Calculated properties

| Compound | Case | Theory | Remark | Fermi contact term a<sub>iso</sub> for ⁶⁷Zn [MHz] | Principal ⁶⁷Zn hyperfine coupling constant of smallest magnitude [MHz] | ⁶⁷Zn HFC tensor principal value of intermediate magnitude [MHz] | ⁶⁷Zn hyperfine coupling A<sub>zz</sub> (largest-magnitude principal value) [MHz] |
|---|---|---|---|---|---|---|---|
| amorphous oxide of Ga and Zn in the atomic ratio 1:1 | Zn atom (neighbours O at 1.94, 2.02, 2.18 and 2.22 Å; nearest metal Zn at 2.78 Å; 3.61 Å from the defect) at an O vacancy holding one H (charge 0; as H on metal; the missing O was bonded to 1 Ga and 3 Zn; nearest metals Zn at 1.7 Å, Zn at 2.0 Å, Ga at 2.2 Å, Zn at 2.7 Å and Zn at 3.0 Å) | HSE06 on r²SCAN geometries | not checked against measurements; a learned potential made the glass; it may ionize in a larger cell; the isotropic part lacks core polarization; this form is never the stable one in HSE06 | 326 | 316 | 320 | 342 |